When gaseous InMe(NHtBu) (name: (tert-butylamido)(methyl)indium) is calculated with binary-encounter-Bethe (BEB) theory on G0W0 levels//ωB97X-D3(BJ) (remark: not checked against measurements), the electron energy at which the ionization cross section peaks is 72 eV.

When the reaction HCOO* → CO2* + H* on Pt(111) is calculated with r²SCAN+rVV10//rev-vdW-DF2 (remark: not checked against measurements), the ΔE_rxn (species adsorbed separately) is -0.29 eV.

We ran RPBE on an ordinary Al–O bond near the interface between the Al₂O₃ film and the GaN(0001) surface (1.1 Å into the amorphous Al2O3 from interface 2, the N face, (000-1), of GaN against Al2O3, total charge 0, reaction: among the atoms of Al-O + HF, a step that breaks Al-O and O-H and forms Al-O and O-H) (remark: one path at one site in one model; a more direct path may be much lower; more than one step, with one saddle converged; not checked against measurements) and found that its forward activation energy is 2.09 eV and its reverse energy barrier is 1.72 eV.

When Ca on Al's site next to Zn on Al's site in α-Al2O3 (R-3c) (charge -1, spin 1/2, about C1 symmetry, nucleus: Al with 6 O at 1.82 to 1.97 Å, 1.97 Å from the atom with the most spin) is calculated with DFT-HSE06 (remark: the isotropic part lacks core polarization), the ²⁷Al principal hyperfine constant Aii (smallest in magnitude) is -14.9 MHz, the aluminum-27 A-tensor principal value ranked second by magnitude is -16.1 MHz and the aluminum-27 A-tensor principal value with the largest magnitude is -17.1 MHz.

We ran rev-vdW-DF2 on a SnSSe (S-Sn-Se from the bottom) on HfSe₂ bilayer with the HfSe₂ layer on AbC and the SnSSe layer on BcA sites (sites lettered from the bottom, anions in capitals, strained to a common lattice) (remark: not checked against measurements) and found that its valence band maximum with respect to the top-surface vacuum level is -5.505 eV and its conduction-band minimum (CBM) measured from the upper-surface vacuum level is -5.352 eV.

When an O atom (bonded to 4 In; 3.10 Å from the defect) at interstitial H (charge +1; as a hydroxyl; nearest metals In at 2.6 Å, In at 2.6 Å, In at 2.6 Å, In at 2.7 Å and In at 2.8 Å) in amorphous form of In₂O₃ is calculated with HSE06 on r²SCAN geometries (remark: such values missed their lab check; a learned potential made the glass), the electric quadrupole coupling constant C_Q of the O-17 nucleus is -2.55 MHz.

We ran a mean-field microkinetic model on optB88-vdW//rev-vdW-DF2 (worse than guessing on published processes) on a thermal (non-plasma) ALD process for NiAl on Al-terminated NiAl(100) with sequential cyclopentadienylnickel nitrosyl and Al(C₂H₅)₃ exposures (doses: 10 Pa for 2 s then 100 Pa for 10 s, with 5 s purges) (remark: this model missed its lab check; growth from the precursor alone may be false; the precursor already loosens a ligand as it lands; the model has no sink for the precursor's carbon, so any that stays limits growth; saturation is unsure, as dense layers rebuild the surface; no growth of NiAl, with solid AlN favoured; that may be false, as this functional puts deposition too far uphill; the co-reactant alone keeps depositing its own metal) and found that its net Al gain per ALD cycle at a substrate temperature of 100 °C is 0.00 atoms/nm² and its net Ni gain per ALD cycle at a substrate temperature of 100 °C is 0.00 atoms/nm².

When the reaction SiH3SiH2SiH2* → SiH2SiH2* + SiH3* on Sc/Si-terminated ScSi(010) (axes c < a < b) is calculated with harmonic transition-state theory on rev-vdW-DF2 (remark: this method missed its lab check on barriers; an adsorbate has partly split), the log10 of the forward rate constant in s⁻¹ at 200 °C is 8.2, the log10 of the forward rate constant in s⁻¹ at 300 °C is 9.0 and the log10 of the forward rate constant in s⁻¹ at 400 °C is 9.5.

When RhAl (Pm3̄m) (in tension along [111], other stresses relaxed) is calculated with RPBE (remark: the same calculation in r2SCAN missed its lab check; in r2SCAN an instability sets in before the peak), the ideal tensile strength σ_ideal at the first Cauchy stress maximum is 18.8 GPa.

When an Al atom (bonded to 5 O at 1.81 to 2.00 Å; 2.7 Å from the defect's centre; 0.2 Å into the amorphous Al2O3 from the interface) at an O vacancy (charge +2; 0.5 Å into the amorphous HfO2 from the interface) in a stack of amorphous HfO2 on amorphous Al2O3 is calculated with PBEsol ΔSCF on HSE06 geometries (remark: atoms' shifts narrowly missed their lab check; one small model of the interface; includes a wider rearrangement of the stack; atoms move off their sites; the frozen core made Al's shifts 12% off in test molecules), the ΔBE (Al 2p, same atom, with defect minus without) is 0.18 eV, the Al 2p core-level shift in the initial-state approximation, with respect to the same atom in the absence of the defect is 0.17 eV and the final-state contribution to the Al 2p core-level shift relative to the same atom without the defect is 0.01 eV.

When a surface Hf atom (bonded to 6 O, and to S of the adsorbate; 1.6 Å below the adsorbate-free surface's top heavy atom) beside intact adsorbed COS on hydroxylated monoclinic HfO2(-111), with 2.3 terminal OH and 2.3 bridging OH per nm² (coverage 0.76 per nm²) is calculated with r²SCAN on r²SCAN+rVV10 geometries (remark: at best metastable, as a reacted form is lower), the Bader atomic charge q(Hf) in the electronic ground state is 2.62 e and the Bader charge of Hf with the core hole (hole charge included) is 2.72 e.

When atomic H on Me-amd-precovered (2.5 nm⁻²) Rh(111) (1.57 nm² cell, Me-amd: N,N'-dimethylacetamidinate) is calculated with rev-vdW-DF2, the adsorbate net charge from Bader charge analysis is -0.19 e, the ΔΦ_ads is 0.01 eV and the maximum harmonic vibrational wavenumber of the adsorbate is 1083 cm^-1.

We ran DD-PBE0 on HSE06 geometries on a Ga–Ge defect pair (Ga_Si–Ge_Si) in quartz (SiO₂) (P3₂21) (charge +1, spin 1, about C1 symmetry, nucleus: O with 1 Si at 1.61 Å and 1 Ga at 1.74 Å, 2.82 Å from the atom with the most spin) and found that its isotropic hyperfine interaction with the oxygen-17 nucleus is -3.68 MHz, its ¹⁷O dipolar hyperfine coupling T (A∥ = a_iso + 2T) is 1.95 MHz, its ¹⁷O quadrupolar coupling constant CQ is -5.88 MHz and its Voronoi spin population of the atom is 0.037 electrons.

We ran DFT-r2SCAN on W on Ge's site at the 90° Shockley partial in Ge (Fd-3m) (Burgers vector 1/6⟨112⟩, line along ⟨110⟩, glide plane (111), core structure: glide set, with the double-period reconstruction, one defect per 16.1 Å of line) (remark: this method missed its lab check in Si) and found that its defect–dislocation binding energy at midgap EF, q = -1 at the core and q = 0 in the bulk, positive for attraction is 0.92 eV and its dislocation binding energy of the defect with charge 0, positive if attractive is 0.80 eV.

We ran r²SCAN ΔSCF on r²SCAN+rVV10 geometries on a C atom (in C4F3; bonded to 2 C and F) of reacted hexafluorobutadiene (split into 3 × F (on La) and C4F3 (on La and O)) on hexagonal La₂O₃ with a bare (0001) surface (coverage 0.83 per nm²) (remark: not checked against measurements; other products may be lower; a little less sure, as it converged slowly) and found that its C 1s XPS binding-energy shift vs. the C with 2 C and F neighbors in gas-phase C₄F₆ is -1.86 eV and its final-state (screening) part of the C 1s shift (relative to C bonded to 2 C and F in gaseous C4F6) is -1.50 eV.

We ran HSE06 on r²SCAN geometries on the F-43m phase of GaAs with Pb-for-Ga substitution at 6.25% of the Ga positions (doping level 1.4×10²¹ cm⁻³) (neutral dopants in a periodic supercell, undoped r2SCAN lattice parameters, without SOC) (remark: not checked against measurements; its carriers are neither clearly free nor bound; the conduction band edge is ill-defined) and found that its ΔE on doping (lowest sublevel of the split CB edge, majority spin) is -0.555 eV, its majority-spin spectral weight of the lowest CBM sublevel is 46 %, its shift of the second-lowest majority-spin component of the split CBM relative to the undoped CBM is 0.160 eV and its share of spectral weight in the second-lowest sublevel of the split CBM, majority spin is 52 %.

We ran HSE06 on r²SCAN geometries on AlN (F4̄3m) (in shear on (111) along [1-10], other stresses relaxed) (remark: the same calculation in r2SCAN missed its lab check) and found that its ideal shear strength (estimated at the r2SCAN peak strain) is 14.3 GPa.

We ran HSE06 on r²SCAN geometries on an O atom (bonded to 3 In and 1 Zn; 3.56 Å from the defect) at interstitial H (charge -1; as H on metal; nearest metals In at 2.0 Å, In at 2.0 Å, Zn at 2.6 Å, Zn at 3.0 Å and Ga at 3.2 Å) in amorphous indium gallium zinc oxide with an atomic ratio of In:Ga:Zn = 5:1:3 (remark: such values missed their lab check; a learned potential made the glass; usually not the lowest form at this charge) and found that its electric quadrupole coupling constant C_Q of the O-17 nucleus is 2.55 MHz.

We ran PBEsol ΔSCF on r²SCAN+rVV10 geometries on a surface N atom (bonded to 2 H, and to C of the adsorbate; 0.8 Å above the adsorbate-free surface's top heavy atom; one of 2 alike) beside reacted hexafluorobutadiene (turned into C4H4F6N2 (with H4N2 from the slab, on Si)) on Si(100)-(2×1), with one NH2 and one H on each dimer, and every NH2 on the same side of the row (coverage 0.85 per nm²) (remark: its lab check passed, but had no case like this; other products may be lower) and found that its N 1s core-level binding energy (CLBE, from the surface's pre-adsorption vacuum level, aligned to one measured peak) is 404.10 eV.

When a Fe–Li defect pair (Fe_Ga–Li_Ga) in wurtzite GaN (P6₃mc) (charge +1, spin 3, about Cs symmetry, nucleus: Ga with 4 N at 1.93 to 1.95 Å, 4.54 Å from the atom with the most spin, mean of 2 alike) is calculated with DFT-HSE06 (remark: may be spin-contaminated; the isotropic part lacks core polarization), the ⁶⁹Ga isotropic hyperfine coupling is -17.3 MHz and the ⁶⁹Ga anisotropic hyperfine parameter b (A∥ = a + 2b) is 0.28 MHz.

We ran rev-vdW-DF2 on r²SCAN+rVV10 geometries on one Kr atom in amorphous LaAlO₃ network (at one cell's bottleneck, in a ring of 1 Al, 4 La and 5 O atoms, centred 1.32 Å from the nearest atom of the undisturbed glass, closest contact Kr to O 2.73 Å) (remark: not checked against measurements; a learned potential made the glass; bonds of the glass change; a lower path may be missing; counted from a lower form of the glass) and found that its Ea for diffusion (highest transition state on the easiest route through the glass vs. the most stable site) is 3.75 eV.

When an adsorbed Ti atom on an isolated WSe₂ monolayer (2H polytype) with both in-plane lattice constants expanded by 4% is calculated with r²SCAN+rVV10 (remark: depends on the cell's size; the same atoms are lower as another defect; not checked against measurements), the neutral formation energy referenced to hcp Ti is 2.84 eV.

When the band of the bend of SiH bonded to three C (10 modes per cell) at the reacting site before the step Si-H* + Hf(NMe2)4 → Si-Hf(NMe2)3* + HNMe2 on 4H-SiC(0001) surface with each topmost Si atom terminated by one H (1.0 nm² cell) is calculated with r²SCAN+rVV10 (remark: not checked against measurements), the surface-normal component of the infrared intensity per cell is 0.0 km/mol.

When the gas-phase dissociative ionization e⁻ + Ir(iPr-amd)(C2H4) → Ir(iPr-amd)⁺ + C2H4 + 2 e⁻ (iPr-amd: N,N'-diisopropylacetamidinato) is calculated with B2GP-PLYP-D3(BJ)//ωB97X-D3(BJ) (remark: not checked against measurements), the thermochemical threshold at 0 K is 8.50 eV.

We ran binary-encounter-Bethe (BEB) theory on Hartree-Fock orbitals with an ωB97M-V threshold on gaseous Pt(CO)3(SMe2) (name: tricarbonyl(dimethyl sulfide)platinum) (remark: not checked against measurements) and found that its total ionisation cross section σ_ion for 50 eV electrons is 20.4 Å², its total ionisation cross section σ_ion for 70 eV electrons is 22.1 Å², its total ionisation cross section σ_ion for 100 eV electrons is 22.1 Å², its total ionisation cross section σ_ion for 200 eV electrons is 18.2 Å², its total ionisation cross section σ_ion for 500 eV electrons is 11.0 Å² and its total ionisation cross section σ_ion for 1000 eV electrons is 6.79 Å².

When an O vacancy with added H near the interface of monoclinic HfO2(001) on amorphous SiO2 (2.0 Å into the amorphous SiO2 from interface 1) is calculated with TASK (remark: one site in one model; a metastable level in HSE06; the passivant doesn't stay bonded at the defect; includes a wider rearrangement of the stack; the same calculation in HSE06 missed its lab check), the Fermi level above the monoclinic HfO₂ VBM at which charge states +3 and +2 have equal formation energy is 4.10 eV.

When the etch step (*GeCl)(*Si)2SiCl + Cl(g) → (*Si)2SiCl2 + *GeCl• (Cl• breaking the Si-Ge dimer bond, from the Si side) on Si0.5Ge0.5(100)-(2×1), with one Cl on each dimer atom (at a site where one Si atom starts bonded to Cl at 2.05, Si at 2.35, Si at 2.36, Ge at 2.47 Å, 1.22 nm² cell) is calculated with r²SCAN+rVV10 (remark: one random arrangement of the alloy), the Si-Cl distance of the newly formed bond in the product is 2.07 Å.

When a Ga atom (with a share of the trapped electrons; neighbours O at 1.95, 1.97 and 2.05 Å; nearest metal Ga at 2.46 Å; 1.43 Å from the defect) at an O vacancy (charge 0; the missing O was bonded to 3 Ga; nearest metals Ga at 1.4 Å, Ga at 1.5 Å, Ga at 2.8 Å, Ga at 3.2 Å and Ga at 3.3 Å) in amorphous form of Ga₂O₃ is calculated with LAK on r²SCAN geometries (remark: such values missed their lab check; a learned potential made the glass), the gallium-71 quadrupolar coupling C_Q is 34.4 MHz and the EFG asymmetry parameter η is 0.77.

We ran r²SCAN on r²SCAN+rVV10 geometries on the reaction Mg-O + HCl → Mg-Cl + H-O of one molecule with one Mg-O bond in amorphous MgSiO₃ network (lowest found in a search over such bonds) (remark: the same calculation in r2SCAN+rVV10 missed its lab check on reaction energies; a learned potential made the glass; the search is unsure in glasses with a metal; the attacked bond doesn't fully break) and found that its ΔrE relative to the infinitely separated molecule and glass, negative if exoergic is -1.41 eV.

When the transition state for diffusion of N into the Si-terminated MnP-type RhSi(011) surface (axes b < a < c, the most weakly bound atom of an adsorbed layer of 5.1 N atoms/nm² (4 per cell), with the others left on the surface, between its most stable site on the surface and that up to 2.15 Å deep) is calculated with rev-vdW-DF2 (remark: the saddle leads to a state with another adatom moved), the lower of the two N vibrational frequencies perpendicular to the path (host atoms fixed) is 403 cm^-1 and the frequency ν of the stiffer of the two N vibrations perpendicular to the diffusion path, host held fixed is 480 cm^-1.

We ran DFT-HSE06 on Fe migration by the interstitial mechanism in BN (F-43m) (path: the lowest for long-range travel, charge 0) (remark: not checked against measurements) and found that its migration energy barrier is 1.05 eV.

When an intermediate of the gas-phase ligand exchange Rh(acac)(cod) + SiH2Cl2 → RhH(cod) + SiHCl2OC(CH3)(CHC(CH3)(O)) (singlet, whose only reacting bonds are the old Rh-O and the new Rh-H, off the path; acac: acetylacetonate, cod: 1,5-cyclooctadiene) is calculated with ωB97X-D3(BJ), the Rh–O separation for the bond that undergoes scission in the reaction is 2.04 Å, the Mayer bond order of the reaction's scissile Rh–O bond is 0.78, the Si–H separation for the bond that undergoes scission in the reaction is 2.45 Å, the Mayer bond order of the reaction's scissile Si–H bond is 0.09, the Rh-H bond distance (bond that forms during the reaction) is 1.54 Å and the bond order (Mayer) of the Rh–H bond formed on going from reactants to products is 0.81.